Computed values

Q: What does r2SCAN on r2SCAN+rVV10 geometries give for a C atom (bonded to 3 H and O) of intact adsorbed MeOH on clean (1-102)-oriented α-Al2O3 surface (θ = 0.82 nm⁻²)?
A: The Bader charge of C (ground state) is 0.50 e, the Bader charge of C (with the core hole, counting its charge) is -0.59 e and the adsorbate's gain of Bader electrons with the core hole (which overstates the charge transfer) is 0.13.

Task: estimate the r2SCAN on r2SCAN+rVV10 geometries result for a C atom (in CO; bonded to O, and to 3 Ni of the surface) of the adsorbed product of the step CoCp(CO)2 → Co(C5H5)(CO)* + CO* on Ni(111) (clean surface) (θ = 1.20 nm⁻²) (remark: the product may have lower forms).
Answer: Bader charge of C (ground state) 0.67 e, Bader charge of C (with the core hole, counting its charge) -0.02 e and adsorbate's gain of Bader electrons with the core hole (which overstates the charge transfer) 1.15

Q: What does r2SCAN on r2SCAN+rVV10 geometries give for a C atom (bonded to H and 2 C) of intact adsorbed RuCp2 on bare (0001) β-Si3N4 (θ = 0.67 nm⁻²) (remark: the surface is metastable, as it has a lower form; partly dissociated, with a bond stretched by over 18%; less sure, as electrons probably drifted into a level that the hole pulls down)?
A: The Bader charge of C (with the core hole, counting its charge) is -1.20 e and the adsorbate's gain of Bader electrons with the core hole (which overstates the charge transfer) is 0.43.

Task: estimate the r2SCAN on r2SCAN+rVV10 geometries result for a C atom (in C9H21O3Ti; bonded to 3 H and C; one of 6 alike) of the adsorbed product of the step O-H* + Ti(OiPr)4 → O-Ti(OiPr)3* + iPrOH on hydroxylated (-111) surface of monoclinic HfO2 (2.3 terminal OH/nm², 2.3 bridging OH/nm², 2.3 H2O/nm²) (θ = 0.76 nm⁻²) (remark: the product may have lower forms).
Answer: Bader charge of C (ground state) 0.05 e, Bader charge of C (with the core hole, counting its charge) -1.09 e, adsorbate's gain of Bader electrons with the core hole (which overstates the charge transfer) 0.13 and range of the initial-state C 1s shifts over the like atoms (highest less lowest) 0.30 eV

Q: What does DFT (r2SCAN) give for the Be–H complex (Be_Si–H_i) in 4H-carborundum (4H polytype, charge -1, on the Si site with 4 C at 1.89 to 1.90 Å, atom: C with 1 H at 1.08 Å and 3 Si at 1.86 Å, 1.1 Å from the defect)?
A: The Bader charge of C (ground state) is -2.00 e and the change in the Bader charge of C (from the perfect crystal) is 0.73 e.

Q: What does r2SCAN on r2SCAN+rVV10 geometries give for a C atom (in C8H23OSb2Si2; bonded to 2 H, O and C) of the adsorbed product of the step O-Sb(OEt)2* + Sb(SiMe3)3 → O-Sb(OEt)(Sb(SiMe3)2)* + SiMe3(OEt) (earlier: Sb(OEt)3 binds at O-H and loses OEt as EtOH) on hydroxylated α-cristobalite SiO2(101) (single silanols, 4.9 OH/nm²) (θ = 0.61 nm⁻²) (remark: the product may have lower forms; less sure, as electrons probably drifted into a level that the hole pulls down)?
A: The Bader charge of C (with the core hole, counting its charge) is -0.56 e and the adsorbate's gain of Bader electrons with the core hole (which overstates the charge transfer) is 0.09.

Task: estimate the r2SCAN on r2SCAN+rVV10 geometries result for a C atom (bonded to 3 H and C; one of 3 alike) of intact adsorbed GaEt3 on bare GaAs(110) (coverage 0.74 per nm²) (remark: at best metastable, as a reacted form is lower).
Answer: Bader charge of C (ground state) -0.01 e, Bader charge of C (with the core hole, counting its charge) -1.14 e, adsorbate's gain of Bader electrons with the core hole (which overstates the charge transfer) 0.16 and range of the initial-state C 1s shifts over the like atoms (highest less lowest) 0.15 eV

Q: What does r2SCAN on r2SCAN+rVV10 geometries give for a C atom (in C2H5; bonded to 3 H and C) of reacted AlEt3 (split into C4H10Al (on Ge) and C2H5 (on Ge)) on clean Ge(100)-p(2×2) with buckled dimers (θ = 0.78 nm⁻²) (remark: other products may be lower)?
A: The Bader charge of C (ground state) is 0.13 e, the Bader charge of C (with the core hole, counting its charge) is -1.11 e and the adsorbate's gain of Bader electrons with the core hole (which overstates the charge transfer) is 0.22.

Q: What does r2SCAN on r2SCAN+rVV10 geometries give for a C atom (bonded to 3 H and C; one of 6 alike) of intact adsorbed SiH2(NHtBu)2 on bare, unpassivated NiSi(010) (space group No. 62, Pnma setting, b shortest) (θ = 0.44 nm⁻²) (remark: the thin slab distorts; the surface is metastable, as it has a lower form)?
A: The Bader charge of C (ground state) is 0.10 e and the range of the initial-state C 1s shifts over the like atoms (highest less lowest) is 0.63 eV.

Task: estimate the r2SCAN on r2SCAN+rVV10 geometries result for a C atom (in C5H2F6O2; bonded to 3 F and C; one of 2 alike) of reacted hexafluoroacetylacetone (enol) (inserted into a surface Si-Si bond) on Si(100)-(2×1), with one NH2 and one H on each dimer, and every NH2 on the same side of the row (coverage 0.85 per nm²) (remark: other products may be lower).
Answer: Bader charge of C (ground state) 1.84 e

Task: estimate the r2SCAN on r2SCAN+rVV10 geometries result for a C atom (bonded to N and 3 C; C-N 1.49 Å, C-C 1.53 to 1.54 Å) of intact adsorbed W(NtBu)2(NMe2)2 on clean C54-TiSi2(001) (θ = 0.64 nm⁻²) (remark: the thin slab distorts; the surface is metastable, as it has a lower form; partly dissociated, with a bond stretched by over 18%; a bond of the surface opens).
Answer: Bader charge of C (ground state) 0.40 e, Bader charge of C (with the core hole, counting its charge) -0.67 e and adsorbate's gain of Bader electrons with the core hole (which overstates the charge transfer) 0.64

Q: What does r2SCAN on r2SCAN+rVV10 geometries give for a C atom (bonded to 3 H and C; C-C 1.55 Å) of intact adsorbed ZnEt2 on AlN(0001) with 0.75 F per top-layer Al atom (θ = 1.00 nm⁻²) (remark: the slab has an unscreened polarization field; at best metastable, as a reacted form is lower; a bond of the surface opens)?
A: The Bader charge of C (ground state) is -0.16 e, the Bader charge of C (with the core hole, counting its charge) is -1.19 e and the adsorbate's gain of Bader electrons with the core hole (which overstates the charge transfer) is 0.17.

Task: estimate the r2SCAN on r2SCAN+rVV10 geometries result for a C atom (bonded to 3 H and C) of intact adsorbed butanal on a-Si2N2O carrying 1.7 NH2, 3.4 OH and 3.4 NH groups per square nanometre (θ = 0.85 nm⁻²) (remark: one small patch, and a learned potential made the glass; the surface is metastable, as it has a lower form).
Answer: Bader charge of C (ground state) 0.03 e, Bader charge of C (with the core hole, counting its charge) -1.07 e and adsorbate's gain of Bader electrons with the core hole (which overstates the charge transfer) 0.11

Task: estimate the r2SCAN on r2SCAN+rVV10 geometries result for a C atom (bonded to H, O and 2 C; one of 4 alike) of intact adsorbed Ti(OiPr)4 on Mo(110) (clean surface) (θ = 0.65 nm⁻²).
Answer: Bader charge of C (ground state) 0.55 e, Bader charge of C (with the core hole, counting its charge) -0.58 e, adsorbate's gain of Bader electrons with the core hole (which overstates the charge transfer) 0.58 and range of the initial-state C 1s shifts over the like atoms (highest less lowest) 0.22 eV

Task: estimate the r2SCAN on r2SCAN+rVV10 geometries result for a C atom (bonded to 2 H, O and C) of intact adsorbed EtOH on amorphous Ta2O5 with 4.7 OH per nm² (coverage 0.79 per nm²) (remark: one small patch, and a learned potential made the glass; the surface is metastable, as it has a lower form).
Answer: Bader charge of C (ground state) 0.42 e, Bader charge of C (with the core hole, counting its charge) -0.61 e and adsorbate's gain of Bader electrons with the core hole (which overstates the charge transfer) 0.14

Q: What does r2SCAN on r2SCAN+rVV10 geometries give for a C atom (bonded to O and 2 C) of intact adsorbed acetylacetone (enol) on bare bixbyite In2O3(111) (coverage 0.56 per nm²) (remark: at best metastable, as a reacted form is lower)?
A: The Bader charge of C (ground state) is 0.52 e, the Bader charge of C (with the core hole, counting its charge) is -0.57 e and the adsorbate's gain of Bader electrons with the core hole (which overstates the charge transfer) is 0.24.

Q: What does r2SCAN on r2SCAN+rVV10 geometries give for a C atom (bonded to 2 H, N and C; one of 2 alike) of intact adsorbed trimethyl(pyrrolidino)silane on surface-hydroxylated anatase TiO2(001) (4.7 OH_t/nm²) (θ = 0.78 nm⁻²) (remark: the real surface's full reconstruction is left out; at best metastable, as a reacted form is lower)?
A: The Bader charge of C (ground state) is 0.36 e, the Bader charge of C (with the core hole, counting its charge) is -0.79 e, the adsorbate's gain of Bader electrons with the core hole (which overstates the charge transfer) is 0.13 and the range of the initial-state C 1s shifts over the like atoms (highest less lowest) is 0.10 eV.

Q: What does r2SCAN on r2SCAN+rVV10 geometries give for a C atom (bonded to H and 2 C, and to Zr of the surface) of intact adsorbed MgCp2 on hydroxylated monoclinic ZrO2(-111), with 4.5 bridging OH per nm² (coverage 0.75 per nm²) (remark: partly dissociated, with a bond stretched by over 18%; a bond of the surface opens)?
A: The Bader charge of C (ground state) is -0.34 e, the Bader charge of C (with the core hole, counting its charge) is -1.31 e and the adsorbate's gain of Bader electrons with the core hole (which overstates the charge transfer) is 0.18.

Task: estimate the r2SCAN on r2SCAN+rVV10 geometries result for a C atom (bonded to H and 2 C) of intact adsorbed HfCp(NMe2)3 on Ir(111) (clean surface) (θ = 0.98 nm⁻²) (remark: partly dissociated, with a bond stretched by over 18%).
Answer: Bader charge of C (ground state) -0.09 e, Bader charge of C (with the core hole, counting its charge) -1.26 e and adsorbate's gain of Bader electrons with the core hole (which overstates the charge transfer) 0.87